DFT results

Task: estimate the PBEsol result for La substituting for Y in Y2IrAl3 (space group P63/mmc) (1 in 12).
Answer: near-Fermi-level density of states (DOS, window half-width ≈ 0.4 eV) 0.602 states/eV per atom

Q: What does r2SCAN give for a neutral N vacancy (next to 1 Mo and 3 Nb) in Nb2MoAl3N6 (space group P3m1) (48-atom cell, from the pure elements) (remark: doubtful: the cells may differ in a second way, such as a distortion that only some of them made, so their differences needn't come from the stated change)?
A: The defect formation energy is 0.89 eV.

Task: estimate the r2SCAN result for Ti₂TaNb₈ (space group C2/m).
Answer: unit-cell parameter a 13.50 Å, lattice parameter b 4.720 Å, lattice parameter c 7.116 Å, crystal density 8.628 g/cm³, average nearest-neighbor distance 2.770 Å and interaxial angle β in the conventional cell 120.0 °

Q: What does rVV10 give for Al₂S₂Se (space group C2/m) (remark: without LO-TO splitting)?
A: The maximum zone-center phonon frequency (no LO-TO splitting) is 475 cm-1.

Task: estimate the PET-OMat-S (machine-learned potential) result for Ti₆Mo₂AlCo₃ (space group Cmmm).
Answer: enthalpy of formation -0.29 eV atom⁻¹

Task: estimate the mBEEF result for the (100) surface of PtPd₃ (space group I4/mmm) (7.8-Å-thick slab) (remark: doubtful: it includes the strain energy of another functional's geometry).
Answer: surface energy 1.57 J m-2

Task: estimate the PET-MAD-S 1.6 (machine-learned potential) result for TaRuCu2 (space group I4/mmm).
Answer: enthalpy of formation -0.08 eV atom⁻¹

Q: What does r²SCAN+D3(BJ) give for the point defect Br_S (site 2 of 3) in Sn₂GeS₃Se₃ (space group P3m1) (substitution level 1/12)?
A: The unit-cell parameter a is 3.679 Å, the lattice parameter c is 18.31 Å, the average of the 3 shortest interatomic distances from the doping site is 2.854 Å and the volume change per atom is 1.059 %.

Q: What does r2SCAN give for a neutral Au vacancy (next to 11 Au, 1 Ba and 1 Zn) in BaAu11Zn (space group P-1) (26-atom cell)?
A: The mean radial displacement of the defect's first coordination shell (positive outward) is -0.042 Å and the displacement d_max of the most displaced host atom is 0.214 Å.

Task: estimate the PBEsol result for Pb substituting for In in AgInTe2 (space group Pna21) (1 in 8).
Answer: substitution energy E_sub 0.94 eV

Q: What does BEEF-vdW give for Rb₂ZnAsH (space group P2₁/m)?
A: The CBM effective mass is 0.36 m_0.

Q: What does LDA give for the (110) surface of Ni₃CuAl₂ (space group P4/mmm) (8.2-Å-thick slab)?
A: The electron work function is 4.79 eV.

Q: What does mBEEF give for the point defect Pb_Ti in 1T-TiSe₂ (space group P3̄m1) (substitution level 1/9) (remark: doubtful: it includes the strain energy of another functional's geometry)?
A: The substitution energy E_sub is 4.07 eV.

Task: estimate the HSE06 result for Sc₃InGaN₅ (space group Imm2).
Answer: enthalpy of formation -1.16 eV atom⁻¹

Q: What does HSE06 give for the (100) surface of PuOF (space group P4/nmm) (9.8 Å film)?
A: The max. atomic spin moment ms is 4.346 Bohr magnetons.

Q: What does HSE06 give for a sheet of GeSb2Te4 (space group Pbam) (2 layers)?
A: The electron affinity is 3.80 eV.